Q: What does LDA give for ilmenite CdSnO3 (No. 148) (ε = +1.5% along [11-20], all other strain components zero)?
A: The energy relative to the unstrained cell is 2.478 meV/atom and the uniaxial stress, positive in tension is 4.089 GPa.

Q: What does PBEsol give for Na3LiH4Se4 (No. 1)?
A: The mean electronic relative permittivity is 3.143 and the long-wavelength refractive index (mean over directions) is 1.773.

Task: estimate the r2SCAN+rVV10 result for Ti2ZnNi3Al2 (P-4m2).
Answer: energy of formation -0.55 eV/atom

Q: What does PBEsol give for Ga3Al2Bi3Sb2 (C2) (+1.6% biaxial strain in the (001) plane)?
A: The lowest optical phonon at the zone centre (negative if imaginary) is 49.80 cm⁻¹.

Task: estimate the optB86b-vdW result for intermetallic NbIrSn (No. 216) (remark: without LO-TO splitting).
Answer: top optical phonon 194 cm-1

Task: estimate the PBE0 result for CuAu-ordered Ga0.5Al0.5N (pressurized to 10 GPa).
Answer: calculated smallest direct gap 5.279 eV

Q: What does SG4 give for Al4S4BrClI2 (No. 1) (remark: doubtful: it includes the strain energy of another functional's geometry)?
A: The energy of formation is -0.99 eV/atom.

Task: estimate the PBEsol result for Sn2Ge4Se2TeS3 (No. 8) (remark: doubtful: the cell and its end members may not have kept one structure).
Answer: energy of mixing from SnGe2SeTe2 and SnGe2SeS2 in the P3m1 structure 17.09 meV/atom